Computed values

Within PBE, In₃GaAl₂N₆ (No. 156) (P3m1 order with 12% unlike pairs) (remark: doubtful: it includes the strain energy of another functional's geometry) is found to have an energy relative to the P3m1 ordering with 25% unlike pairs of -2.720 meV/atom.

Ga₅Al₃As₈ (No. 156) (P3m1 order with 38% unlike pairs) was studied in PBE, where its energy relative to the P3m1 ordering with 25% unlike pairs equals 0.533 meV/atom.

GaAlN₂ (No. 156) (P3m1 order with 50% unlike pairs) was studied in vdW-DF-cx (remark: doubtful: it includes the strain energy of another functional's geometry), where its energy relative to the P3m1 ordering with 25% unlike pairs equals 1.590 meV/atom.

Ti₄S₅Se₃ (No. 156) (P3m1 order with 30% unlike pairs) was studied in LDA (remark: doubtful: it includes the strain energy of another functional's geometry), where its energy relative to the P3m1 ordering with 25% unlike pairs equals -8.772 meV/atom.

Within rigid-ion Morse (force field), Mg₃Zn₅O₈ (No. 156) (P3m1 order with 38% unlike pairs) is found to have an energy relative to the P3m1 ordering with 25% unlike pairs of -0.115 meV/atom.

Zn₂STe (No. 156) (P3m1 order with 12% unlike pairs) was studied in PBE, where its energy relative to the P3m1 ordering with 25% unlike pairs equals -1.065 meV/atom.

Ga₂NP (No. 156) (P3m1 order with 50% unlike pairs) was studied in PET-OMat-S (machine-learned potential), where its energy relative to the P3m1 ordering with 25% unlike pairs equals 18.57 meV/atom.

InGaP₂ (No. 156) (P3m1 order with 12% unlike pairs) was studied in WC (remark: doubtful: it includes the strain energy of another functional's geometry), where its energy relative to the P3m1 ordering with 25% unlike pairs equals -0.219 meV/atom.

Within PET-OMAD-S+D3(BJ) (machine-learned potential), HgZnSe₂ (No. 186) (P3m1 order with 50% unlike pairs) is found to have an energy relative to the P3m1 ordering with 25% unlike pairs of -0.430 meV/atom.

Within PBEsol, MoSiC₂ (No. 156) (P3m1 order with 12% unlike pairs) (remark: doubtful: it includes the strain energy of another functional's geometry) is found to have an energy relative to the P3m1 ordering with 25% unlike pairs of -19.64 meV/atom.

InAlN2 (P3m1) (P3m1 order with 38% unlike pairs) was studied in PET-OMat-S (machine-learned potential), where its energy relative to the P3m1 ordering with 25% unlike pairs equals 0.143 meV/atom.

Within PET-OMAD-S+D3(BJ) (machine-learned potential), SnSiC₂ (No. 186) (P3m1 order with 50% unlike pairs) is found to have an energy relative to the P3m1 ordering with 25% unlike pairs of -4.310 meV/atom.

Al₄TeSeS₂ (No. 156) (P3m1 order with 0% unlike pairs) was studied in PBE+D3(BJ), where its energy relative to the P3m1 ordering with 25% unlike pairs equals 0.115 meV/atom.

Within PBE, MgZnSe₂ (No. 156) (P3m1 order with 38% unlike pairs) is found to have an energy relative to the P3m1 ordering with 25% unlike pairs of 2.161 meV/atom.

Within PBE+D4, MgCd₃Zn₂O₆ (No. 156) (P3m1 order with 0% unlike pairs) (remark: doubtful: it includes the strain energy of another functional's geometry) is found to have an energy relative to the P3m1 ordering with 25% unlike pairs of -2.898 meV/atom.

Within GFN1-xTB (tight binding), GeSiC2 (P3m1) (P3m1 order with 12% unlike pairs) is found to have an energy relative to the P3m1 ordering with 25% unlike pairs of -17.99 meV/atom.